crystal; symmetry; case; method; remark; result
(100) sulvanite TaCu3Te4 surface; -; -; r2SCAN; -; adsorption energy of CO by r2SCAN -1.47 eV
(100) PtBiTe surface; P2_13; -; r2SCAN; -; adsorption energy of CO by r2SCAN -0.84 eV
Pd6S; P-31c; -; r2SCAN; −2.00 eV on another face; adsorption energy of CO by r2SCAN -2.243 eV
NaNi6Ge4; P-6m2; -; r2SCAN; −2.26 eV on another face; adsorption energy of CO by r2SCAN -1.94 eV
(112) Cu3Rh surface; I4/mmm; -; r2SCAN; -; adsorption energy of CO by r2SCAN -2.368 eV
Hf3Ni4Ge4; Immm; (121) surface; r2SCAN; -; adsorption energy of CO by r2SCAN -1.964 eV
(112) Pt6MnTa surface; P4/mmm; -; r2SCAN; -; "adsorption energy of CO by r2SCAN -1.96 eV; adsorption energy of C by r2SCAN 1.83 eV; adsorption energy of C less that of CO by r2SCAN 3.79 eV"
fluorite-type PtAl2; Fm-3m; (111) surface; r2SCAN; -; adsorption energy of CO by r2SCAN -0.80 eV
Zr2CoCuSn2; P-4m2; (001) surface, slab: large; r2SCAN; -; adsorption energy of CO by r2SCAN -1.581 eV
(111) Pt surface; -; slab: large; r2SCAN; -; adsorption energy of CO by r2SCAN -1.911 eV
HfZr3N; Pmn21; (010) surface; r2SCAN; -; adsorption energy of CO by r2SCAN -3.56 eV
ZnTi3N; Cmcm; -; r2SCAN; −3.19 eV on another face; adsorption energy of CO by r2SCAN -3.874 eV